DFT results

compound  symmetry  case  theory  result
lithium hafnium molybdenum oxide Li2HfMoO6  R3  neutral Li_Hf, 40-atom cell  DFT (PBEsol)  total spin moment per cell 3 Bohr magnetons; largest single-site spin moment (m_max) 0.553 Bohr magnetons
MnP-type nickel germanide  -  (100) surface, 5.3 Å film  DFT (PBEsol)  E_surf 1.84 J/m²